Calculated properties

At the r²SCAN level, the (111) surface plane of Sn2Ni2Nd in #129 (spin-unpolarized) shows a WF of 4.03 eV. At the optB86b-vdW level, ZrGe7F32 in #217 shows a D_calc of 3.19 g/cm3 and an energy above the convex hull of competing phases of 30 meV per atom.